| Crystal | Symmetry | Case | Functional | Remark | Calculated bandgap energy [eV] |
|---|---|---|---|---|---|
| Cd<sub>5</sub>MnS<sub>5</sub>Se | No. 156 | at 0.5 GPa | PBEsol0 | - | 2.17 |
| Mg<sub>2</sub>ZnHgSTe<sub>3</sub> | No. 25 | +1% biaxial strain in the (001) plane, other dimensions held | HSE06@PBE | - | 1.31 |
| scandium copper indium oxide ScCu<sub>2</sub>InO<sub>4</sub> | No. 12 | +3% biaxial strain in the (010) plane, other dimensions held | PBEsol | - | 0.85 |
| ruthenium gallium phosphide Ru<sub>2</sub>GaP | No. 4 | -2% uniaxial strain along [001] | r²SCANh | doubtful: the step to a band edge, which was taken from another method's bands, may not hold here | 0.52 |